Computed values

compound; space group; system; functional; result
potassium lanthanum fluoride K3LaF6; #12; point defect Ti_La, substituted fraction x = 1/4; HSE; "theoretical largest E_g near the Fermi energy 4.795 eV; theoretical occupied-unoccupied gap 3.248 eV; total spin moment per cell 1 μ_B; largest on-site spin moment 0.774 μ_B"
AgRhF4; P21/c; -; DD-PBE0; "theoretical largest E_g near the Fermi energy 2.684 eV; theoretical occupied-unoccupied gap 2.684 eV"